* ordered Hf0.5Ti0.5Ag2Al (P-6m2, No. 187), on the lattice of HfTiPd4Al2: HSE06 density of states within about 0.2 eV of the Fermi energy 0.389 states/eV per atom
* IrNi (P4/mmm, No. 123), on the lattice of IrRh: r2SCAN+rVV10 density of states within about 0.2 eV of the Fermi energy 1.288 states/eV per atom, mean Fermi velocity ⟨v_F⟩ 3.619 10⁵ m/s, spin polarisation in the vicinity of the Fermi level -24.80 %, largest single-site spin moment (m_max) 0.969 μ_B, Drude ħω_p (rms average over x, y and z) 6.984 eV, basal-plane Drude plasma energy ħω_p 7.399 eV
* ordered LaGa0.5Al0.5 (R3m, No. 160): r2SCAN+D3(BJ) density of states within about 0.2 eV of the Fermi energy 0.657 states/eV per atom, mean Fermi velocity ⟨v_F⟩ 3.695 10⁵ m/s, arithmetic mean of the Voigt and Reuss shear moduli 16.50 GPa, VRH Young's modulus 42.48 GPa, second-order elastic constant C11 63.32 GPa, second-order elastic constant C12 11.45 GPa
* TaTiRu3 (Cmcm, No. 63): r2SCAN density of states within about 0.2 eV of the Fermi energy 0.407 states/eV per atom
* RuPt2Li (P4/mmm): LDA density of states within about 0.2 eV of the Fermi energy 0.940 states/eV per atom, mean Fermi velocity ⟨v_F⟩ 3.796 10⁵ m/s
* Mo3S5Se (Cm, No. 8): r2SCAN density of states within about 0.2 eV of the Fermi energy 0.411 states/eV per atom
* NbRh7 (Fm-3m): OFR2 density of states within about 0.2 eV of the Fermi energy 0.979 states/eV per atom
* CoCN2 (P63/mmc), -1% biaxial strain in the (0001) plane: r2SCAN density of states within about 0.2 eV of the Fermi energy 0.329 states/eV per atom, E_strain 1.445 meV per atom, average in-plane stress (σ_xx + σ_yy)/2 (tensile > 0) -2.650 GPa
* HfSnSe2Te2 (C2/m, No. 12), -1% biaxial strain in the (100) plane: LDA density of states within about 0.2 eV of the Fermi energy 0.474 states/eV per atom
* MgZr2Ge (P4/mmm, No. 123): LDA density of states within about 0.2 eV of the Fermi energy 0.779 states/eV per atom, mean Fermi velocity ⟨v_F⟩ 3.961 10⁵ m/s
* CaPd3B (P4mm, No. 99): r2SCAN+rVV10 density of states within about 0.2 eV of the Fermi energy 0.336 states/eV per atom
* AgO2 (Immm, No. 71), on the lattice of LiO2: PBEsol density of states within about 0.2 eV of the Fermi energy 0.683 states/eV per atom, Drude ħω_p (rms average over x, y and z) 4.513 eV, ⟨ρλ⟩ (orientational average) 7.994 10⁻¹⁶ Ω m²
* PtPdSi (F-43m): LDA density of states within about 0.2 eV of the Fermi energy 0.456 states/eV per atom, mean Fermi velocity ⟨v_F⟩ 6.384 10⁵ m/s
* CuAsS (P-3m1, No. 164), on the lattice of CuAsSe: optPBE-vdW density of states within about 0.2 eV of the Fermi energy 0.324 states/eV per atom
* TiNbMoN3 (Cm): r2SCAN density of states within about 0.2 eV of the Fermi energy 0.150 states/eV per atom
* NbPt (Amm2, No. 38), -0.5% uniaxial strain along [001]: SCAN+rVV10 density of states within about 0.2 eV of the Fermi energy 0.820 states/eV per atom, E_strain 0.306 meV per atom, uniaxial stress (tension positive) -1.139 GPa
* B19 WIr: LDA density of states within about 0.2 eV of the Fermi energy 0.604 states/eV per atom, mean Fermi velocity ⟨v_F⟩ 5.997 10⁵ m/s
* SnCu (P6/mmm, No. 191): LDA density of states within about 0.2 eV of the Fermi energy 0.381 states/eV per atom, relative total energy (P63/mmc phase taken as zero) 115.7 meV per atom
* Hf2MoFe (Fm-3m, No. 225): LDA density of states within about 0.2 eV of the Fermi energy 1.115 states/eV per atom
* Lu3N2 (P-3m1, No. 164), on the lattice of Sc3N2: HSEsol+SOC density of states within about 0.2 eV of the Fermi energy 0.197 states/eV per atom
* SrLaPd2P2 (P-3m1, No. 164): PBEsol+SOC density of states within about 0.2 eV of the Fermi energy 0.242 states/eV per atom
* Ti3CN2 (Immm, No. 71): HSE12s density of states within about 0.2 eV of the Fermi energy 0.284 states/eV per atom
* antiperovskite La3InO, +2.25% uniaxial strain along [110], other dimensions held: r2SCAN density of states within about 0.2 eV of the Fermi energy 0.607 states/eV per atom, E_strain 4.944 meV per atom, uniaxial stress (tension positive) 2.566 GPa
* HfNb2Mo (Immm, No. 71): r2SCAN+SOC density of states within about 0.2 eV of the Fermi energy 1.057 states/eV per atom, mean Fermi velocity ⟨v_F⟩ 4.225 10⁵ m/s